{"formula": "clean Mo(110)", "case": "inhibitor layer of butylphosphonic acid (bound by BuPO3H2 → PC4H10O3* + ½ H2), supercell area of 1.54 nm²", "xc": "rev-vdW-DF2//r2SCAN+rVV10", "remark": "r2SCAN+rVV10 missed its lab check on layers' densities and losses; its electronic state is in doubt", "stepwise reaction energy per added molecule for a coverage increase from 5.2 to 5.9 molecules/nm² [eV]": -0.64, "stepwise reaction energy per added molecule for a coverage increase from 5.9 to 6.5 molecules/nm² [eV]": 3.57}
{"formula": "bare Cu(111)", "case": "ordered monolayer of the thiol C11H24S (R-SH → RS* + ½ H2, R = undecyl)", "xc": "rev-vdW-DF2", "remark": "not checked against measurements; without the metal adatoms that real thiolates bind; a small difference, which magnifies errors", "grafting energy per additional molecule between grafting densities of 3.64 and 4.55 nm⁻² (negative = favourable) [eV]": -1.8, "grafting energy per additional molecule between grafting densities of 4.55 and 5.21 nm⁻² (negative = favourable) [eV]": -2.0}
{"formula": "bare Ag(111)", "case": "ordered monolayer of the phosphonic acid C4H11O3P (R-PO(OH)2 → RPO3H* + ½ H2, R = butyl)", "xc": "BEEF-vdW on rev-vdW-DF2 geometries", "remark": "not checked against measurements; a small difference, which magnifies errors", "grafting energy per additional molecule between grafting densities of 3.47 and 3.97 nm⁻² (negative = favourable) [eV]": -1.5, "grafting energy per additional molecule between grafting densities of 3.97 and 4.63 nm⁻² (negative = favourable) [eV]": 0.4}
{"formula": "clean W(110)", "case": "inhibitor layer of pyridine (bound by pyridine → C5H4N* + ½ H2), supercell area of 1.48 nm²", "xc": "rev-vdW-DF2//r2SCAN+rVV10", "remark": "r2SCAN+rVV10 missed its lab check on layers' densities and losses", "stepwise reaction energy per added molecule for a coverage increase from 0 to 0.7 molecules/nm² [eV]": -2.24, "stepwise reaction energy per added molecule for a coverage increase from 0.7 to 1.3 molecules/nm² [eV]": -2.21, "stepwise reaction energy per added molecule for a coverage increase from 1.3 to 2 molecules/nm² [eV]": -2.19, "stepwise reaction energy per added molecule for a coverage increase from 2 to 2.7 molecules/nm² [eV]": -1.90, "stepwise reaction energy per added molecule for a coverage increase from 2.7 to 3.4 molecules/nm² [eV]": -1.33, "stepwise reaction energy per added molecule for a coverage increase from 3.4 to 4 molecules/nm² [eV]": -0.96}